With r²SCAN+rVV10, we obtain for a surface Ir atom (bonded to 9 Ir, and to Cl of the adsorbate; 0.1 Å above the adsorbate-free surface's top heavy atom; one of 2 alike) beside intact adsorbed WOCl4 on clean Ir(111) (coverage 0.98 per nm²) (remark: partly dissociated, with a bond stretched by over 18%; at best metastable, as a reacted form is lower) a shortest Ir-Ir bond distance of 2.68 Å, a longest Ir–Ir bond of 2.79 Å and a bond length between surface Ir and adsorbate Cl of 2.40 Å.